Simulation summary

crystal  space group  system  functional  remark  result
LaSn2  Cmmm  (100) surface, 6.8 Å film  DFT (PBEsol)  -  mean density of states in a window of roughly ±0.2 eV centred on E_F 0.942 states/eV per atom
GaRu₃  P6₃/mmc, hexagonal  (0001) facet, 8.6 Å film  optB88-vdW  -  mean density of states in a window of roughly ±0.2 eV centred on E_F 1.369 states/eV per atom
AgAu₆  C2/m, monoclinic  -  PBE+D3  doubtful: the k-mesh, or the interpolation on it, may be too coarse  mean density of states in a window of roughly ±0.2 eV centred on E_F 0.261 states/eV per atom
Ga-I  -  -  optB86b-vdW  -  mean density of states in a window of roughly ±0.2 eV centred on E_F 0.217 states/eV per atom
MoGe₂  -  (001) slab, about 12 Å thick  r2SCAN meta-GGA  -  mean density of states in a window of roughly ±0.2 eV centred on E_F 0.495 states/eV per atom
Al₃Cu₂Ni  P3̄m1, trigonal  -  DFT (PBEsol)  -  mean density of states in a window of roughly ±0.2 eV centred on E_F 0.207 states/eV per atom; shear modulus (VRH average) 58.17 GPa; Young's modulus E in the Hill approximation 153.8 GPa; elastic stiffness constant C11 259.2 GPa; elastic stiffness constant C12 100.9 GPa; elastic stiffness constant C13 71.54 GPa
TiMoGe2Si2  C2  (100) surface, 4.2 Å film  r2SCAN meta-GGA  -  mean density of states in a window of roughly ±0.2 eV centred on E_F 0.440 states/eV per atom
AlSrSi  P6̄m2, hexagonal  (112̄0) facet, 10.6 Å film  r2SCAN+D4  -  mean density of states in a window of roughly ±0.2 eV centred on E_F 0.398 states/eV per atom
TaP  P6̄m2, hexagonal  (112̄0) facet, 9.9 Å film  DFT-LDA  -  mean density of states in a window of roughly ±0.2 eV centred on E_F 0.494 states/eV per atom
NiCoIrSi₆  P3m1, trigonal  (112̄0) facet, 3.9 Å film  DFT-LDA  -  mean density of states in a window of roughly ±0.2 eV centred on E_F 0.427 states/eV per atom
Ca₂N  R3̄m, rhombohedral  (112̄0) facet, 3.6 Å film  r2SCAN+D4  doubtful  mean density of states in a window of roughly ±0.2 eV centred on E_F 0.298 states/eV per atom
CrPAs  C2/m, monoclinic  (100) facet, 3.6 Å film  DFT (PBE)  doubtful  mean density of states in a window of roughly ±0.2 eV centred on E_F 0.840 states/eV per atom